Calculated properties

- Ni2VTiSi2Ge2 in Fmmm, No. 69: MACE-MPA-0 (machine-learned potential) (remark: doubtful: it relaxed to a cell whose proportions differ from the given one's by over 8%) enthalpy of formation -0.3 eV atom⁻¹